Task: estimate the r2SCAN ΔSCF on r2SCAN+rVV10 geometries result for a C atom (in C5CrO5; bonded to O and Cr; C-O 1.14 Å, C-Cr 1.93 Å; one of 4 alike) of the adsorbed product of the step Cr(CO)6 → Cr(CO)5* + CO on hydroxylated monoclinic HfO2(-111), with 2.3 terminal OH and 2.3 bridging OH per nm² (coverage 0.76 per nm²) (remark: its lab check passed, but had no case like this; the product may have lower forms; less sure, as electrons probably drifted into a level that the hole pulls down).
Answer: core-level C 1s binding energy (from the vacuum level of the adsorbate-free surface, calibrated to one measured line) 292.37 eV

Task: estimate the r2SCAN+rVV10 result for Co_4 on α-cristobalite SiO₂(101) with 4.9 Cl/nm² (most stable flat-lying geometry) (remark: a lower flat form between the capping groups may have been missed; the flat form may be barely stable, or a saddle).
Answer: shortest Co-Co distance within the cluster 2.17 Å, shortest distance to a surface Cl atom 3.32 Å, net Bader charge on the cluster 0.08 e, net Hirshfeld spin moment on the cluster 10.0 μB and adhesion energy against the free cluster frozen in this shape (positive if bound) 0.31 eV